diamond-cubic Ge, Hf_Ge center, neutral, Hf relaxed off the site, like an interstitial beside a vacancy; DFT-HSE06 (remark: rough, as its electronic state depends on the k-points); Hf–Ge distance (10th nearest Ge among the neighbors of Hf and of its original site): 4.24 angstrom; radial force constant for the 10th shortest Hf–Ge contact (counting Ge atoms neighbouring Hf or its unrelaxed site): 0.3 eV/Å²
CHNH* dissociation to CNH* and H* on Mo/Si-terminated t-MoSi2(110); r2SCAN+rVV10//rev-vdW-DF2 (remark: the same calculation in rev-vdW-DF2 missed its lab check; a much lower path may exist); E_TS − E_IS, with the adsorbed reactant as initial state: 1.75 eV
Σ33 (441)[1-10] symmetric tilt grain boundary in fcc Ir; PBEsol + SOC + Landauer transport (remark: the same calculation in r2SCAN missed its lab check; may include another fault beside the boundary); specific resistance: 0.689 fΩ m²; ⟨R⟩, average electron reflection probability: 56.8 %; ballistic Landauer conductance per unit area: 0.8243 ×10¹⁵ S/m²
the gas-phase dissociative electron attachment e⁻ + InMe3(C2H4) → InMe3⁻ + C2H4; ωB97M-V//ωB97X-D3(BJ) (remark: not checked against measurements); thermochemical threshold E_th(0 K): 0.06 eV
gas-phase reaction AlH2Cl → AlHCl + H; a collision-limit estimate on r2SCAN-D4//PBE0-D3(BJ) with Lindemann falloff (remark: not checked against measurements); log k upper limit (base 10, k in s⁻¹) at 300 °C and 100 Pa N2: -18.2
OH-covered Si-terminated CoSi2(111), 1.12 nm² cell; rev-vdW-DF2 (remark: the surface itself rearranges; may be far too high, as forms that rebuild the surface were set aside); work function at a coverage of 17.9 per nm²: 3.94 eV; average net Bader charge on each adsorbate at 17.9 nm^-2: -0.79 e
cubic Cu (Fm-3m), free-standing [111] nanowire (d = 1.27 nm), 69 atoms per repeat, 300 K, current along the wire; DFT-r2SCAN (remark: not checked against measurements); ballistic conductance G with a rigid -0.2 eV shift of the Fermi level: 12.1 G₀; ballistic conductance G with a rigid -0.1 eV shift of the Fermi level: 13.4 G₀; ballistic conductance G with a rigid +0.1 eV shift of the Fermi level: 11.2 G₀; ballistic conductance G with a rigid +0.2 eV shift of the Fermi level: 10.4 G₀
Mo/Mo(110), single adatom at a close-packed step with alternating Mo and Si edge atoms; DFT-PBEsol (remark: the same calculation in r2SCAN+rVV10 missed its lab check on barriers; the adatom is metastable, as it's lower once it enters or rearranges the surface; the added element's arrangement is assumed); E_d on the upper terrace (hop mechanism): 0.619 eV; diffusion barrier for hopping along the lower step edge: 0.699 eV; hopping barrier for interlayer transport down the step, measured from the upper-edge site: 1.749 eV; E_ES (hopping), descent saddle relative to terrace saddle: 1.759 eV; activation energy for step descent via the exchange mechanism, starting at the upper edge: 0.654 eV; Ehrlich–Schwöbel barrier via atomic exchange (saddle-point energy at the step minus that on the terrace): 0.663 eV
β-Si3N4 (P6_3/m), V_Si–V_N center, on the N site with 3 Si neighbours at a mean 1.74 Å, net spin 1 μB at charge 0 and 0 μB at charge -1, in a metastable form at charge 0; DD-r2SCAN + one-dimensional multiphonon theory with HSE06 coupling (remark: from an extrapolated curve; near or past the s-wave limit, so it only shows fast capture; such values missed their lab check badly, and real capture can be far faster); direct MPE hole capture cross section at room temperature (initial charge -1): 1.9e-14 cm²
gaseous GeMe2, name: dimethylgermanium; ωB97M-V//ωB97X-D3(BJ) (remark: not checked against measurements); negative-ion vertical detachment energy: 0.51 eV
one additional Zn atom in an amorphous SiO2 network carrying one OH group per six Si atoms, mean over cells' lowest sites; HSE06 on r2SCAN geometries (remark: not checked against measurements; the glass is a bond-switching model); transition level ε(0/+2) measured from the VBM: 3.40 eV
oxygen–silver neutral-atom pair in isolation, lowest electronic state found, positive if the Ag end is positive; scalar-relativistic r2SCAN; dipole at 1.1 Å internuclear separation: -0.96 D; dipole at 1.2 Å internuclear separation: 0.06 D; dipole at 1.3 Å internuclear separation: 1.11 D; dipole at 1.4 Å internuclear separation: 2.04 D; dipole at 1.5 Å internuclear separation: 2.81 D; dipole at 1.6 Å internuclear separation: 3.39 D
the reaction BN* → B* + N* on Si-terminated IrSi(011) (axes b < a < c); harmonic transition-state theory on RPBE//rev-vdW-DF2; log10(k_f/s⁻¹) at 200 °C: -15.3; log10(k_f/s⁻¹) at 300 °C: -10.3; log10(k_f/s⁻¹) at 400 °C: -6.9; log10 k_b (s⁻¹ per site, unit coverages) at 300 °C: 8.6
hydroxylated α-Al2O3(0001), with 15.3 bridging OH per nm², Cl atom (no bond to the surface; accepting 3 H bonds from O) of reacted HCl (split into Cl (with no bond to the surface) and H (on O)), coverage 0.73 per nm²; r2SCAN+rVV10 (remark: other products may be lower); min. accepted H-bond length (H···A, donor O): 1.75 angstrom; height h above the top non-H atom of the adsorbate-free slab: 2.6 angstrom
an isolated pair of neutral Al and Xe atoms, lowest electronic state found, relative to the separate atoms; scalar-relativistic LDA (remark: not checked against measurements); two-body interaction energy at 3.25 Å separation: -0.164 eV; two-body interaction energy at 3.5 Å separation: -0.154 eV
trigonal NiCuSb2 (P-3m1), r2SCAN structure; r2SCAN + Boltzmann transport with a constant relaxation time (remark: this method missed its lab check on Hall coefficients for a constant mean free path; the mean Hall coefficient's sign depends on the scattering that is assumed); weak-field ordinary Hall coefficient at 295 K with the magnetic field along the a axis: -0.161 ×10⁻¹⁰ m³/C; ordinary Hall coefficient R_0 in the low-field limit (T = 295 K, H ∥ c, negative for electrons): 0.426 ×10⁻¹⁰ m³/C; ordinary Hall coefficient R_0 in the weak-field limit at 295 K, averaged over directions (negative for electron-like carriers): 0.035 ×10⁻¹⁰ m³/C
dimerized Si(100) (2×1) fully covered by OH/H pairs, one per dimer, with the OH groups in line along one side of the row, C atom (in a molecule with no bond to the surface; bonded to 3 H and Si; one of 3 alike) of intact adsorbed SiMe3(NMe2), coverage 0.85 per nm²; r2SCAN ΔSCF on r2SCAN+rVV10 geometries (remark: its lab check passed, but had no case like this); carbon 1s ionisation energy referred to the adsorbate-free surface's vacuum level after calibration against a single measured line: 289.15 eV
(-111)-oriented monoclinic HfO2 after surface hydroxylation (2.3 × 10¹⁴ terminal and 2.3 × 10¹⁴ bridging OH groups/cm²), C atom (bonded to H, O and 2 C) of intact adsorbed AlMe2(OiPr), coverage 0.76 per nm²; HSE06 ΔSCF on r2SCAN+rVV10 geometries (remark: not checked against measurements); C 1s binding energy shift relative to C bonded to H, O and 2 C in gas-phase AlMe2(OiPr): -0.83 eV
clean NiSi(010) surface (indexed in Pnma with b as the shortest axis), C atom (in CH3Zn; bonded to 3 H and Zn, and to Ni of the surface) of reacted ZnMe2 (split into CH3Zn (on Ni and Si) and CH3 (on Si)), coverage 0.89 per nm²; r2SCAN on r2SCAN+rVV10 geometries (remark: the thin slab distorts; the surface is metastable, as it has a lower form; other products may be lower); ground-state q_Bader(C): -0.40 e; QTAIM charge of C in the presence of the core hole, including the hole's charge: -1.22 e; adsorbate's uptake of Bader electrons in response to core ionisation (overstates the charge transfer): 0.64
amorphous HfAl2O5 with one added Cu atom, charge -1, Fermi level at mid-gap, mean over cells' lowest sites; DFT-r2SCAN (remark: not checked against measurements; a learned potential made the glass; the glass settled further in some cells); E_sol vs. bulk Cu: 3.23 eV; solution energy referenced to the isolated Cu atom: -0.67 eV
Ge-O bond-breaking step in wet etching of GeO2 (modeled by the Ge(OH)2F-OGe(OH)3 cluster) by liquid water, 3 further explicit waters, in pure water, associative path; LC-ωPBE-D3(BJ)/SMD//B3LYP-D4 (remark: this method missed its lab check); effective activation Gibbs energy at 25 °C (maximum rise above the lowest preceding minimum, reactants included): 23.0 kJ/mol; lg(k/s⁻¹) per bond from Eyring theory in pure H2O at 25 °C: 8.8
aqueous conversion of [TaO(C6H4O2)(OH)2(H2O)]⁻ (distorted octahedral, singlet, ligand bound by 2 phenolic O) to [Ta(C6H4O2)(OH)4]⁻ (octahedral, singlet, ligand bound by 2 phenolic O), balanced by liquid water; ligand, in any protonation state: catecholate; PBE0-D3(BJ)/SMD//B3LYP-D4 with no outer waters (remark: not checked against measurements); ΔG° at 25 °C: -1.3 kJ/mol
amorphous-phase Ga2O3, Ga atom (bonded to 5 O at 1.90 to 1.97 Å), defect-free, quenched sample 4; r2SCAN with semicore states (remark: such values missed their lab check; a learned potential made the glass); quadrupole interaction constant C_Q of the ⁷¹Ga nucleus: -16.1 MHz
gas-phase reaction Al(CH3)3 + cyclo[NHSiH2NHSiH2] → Al(cyclo[NSiH2NHSiH2])(CH3)2 + CH4, second reactant: a molecular model of a silazane ring of two Si; surface modeled: silicon nitride; CCSD(T)//ωB97X-D3(BJ) (remark: not checked against measurements; a structure keeps a stray imaginary mode); H(products) − H(reactants) at 298 K: -127.1 kJ/mol